First-principles data

ordered Ba$_{0.5}$Sr$_{0.5}$CdBiH in P4mm, tetragonal, periodic 1/1 multilayer / PET-OMAD-S (machine-learned potential) / Debye temperature from elastic constants: 186.6 K
AlAg in P$\bar{6}$m2, hexagonal, periodic 1/1 multilayer / DFT (PBEsol) / Debye temperature from elastic constants: 303.5 K